Simulation summary

With DFT (r2SCAN), we obtain for LaYO3 (R-3) a shear modulus of 49 GPa and a Young's modulus of 130 GPa. Calculations on Li3FeN2 (Ibam) with DFT (r2SCAN) yield a shear modulus of 75 GPa and a Young's modulus of 178 GPa.